Calculated properties

ZrLaAs in P4/nmm
functional: mBEEF
remark: doubtful: it includes the strain energy of another functional's geometry
energy of formation: -1.1 eV per atom

magnesium aluminium oxide spinel, Zn_Mg defect, 1 of 8 replaced
functional: r2SCAN
lattice constant a: 8.084 Å
mean distance from the doped site to its 4 nearest neighbours: 1.945 Å
change in volume per atom: -0.023 %